According to PBE+D3(BJ), VSn2S2Se4 in C2/m has an average layer-to-layer distance of 5.694 Å.